DFT results

Calculations on B on Si's site next to P on Si's site in 4H-SiC in P63mc (4H polytype, charge 0, Cs symmetry) with r²SCAN (remark: the defect has a further local mode, which wasn't calculated) yield a mean distance from P to 4 C neighbours (for the defect's P) of 1.828 Å, a mean distance from B to 3 C neighbours (for the defect's B) of 1.753 Å and a net spin moment of 0 μB.